Calculated properties

crystal & space group & functional & occupation n_6s per Bi atom & VBM-referenced center of mass of the occupied Bi 6s partial DOS [eV] & occupation n_6p per Bi atom & occupation n_4s per As atom & VBM-referenced center of mass of the occupied As 4s partial DOS [eV] & occupation n_4p per As atom \\
\hline
rhombohedral Bi3AsTe3S3 & R3m, #160 & r2SCAN+rVV10 & 2.0 & -10.48 & 2.4 & 1.9 & -10.59 & 2.8 \\